Interstitial Mo in monoclinic HfO2 in P21/c (net spin 2 μB at charge +2 and 1 μB at charge +1, in a metastable form at charge +1) was studied in DD-r2SCAN (remark: such values missed their lab check), where its luminescence band width at 0 K for capture of an electron by the defect with charge +2 equals 0.49 eV.